formula  space group  case  theory  conduction band minimum below the vacuum level [eV]  experiment
corundum-type indium sesquioxide  R-3c  (0001) surface, d_slab = 7.3 Å  LAK  4.55  In2O3 (Ia-3): electron affinity 4.5 eV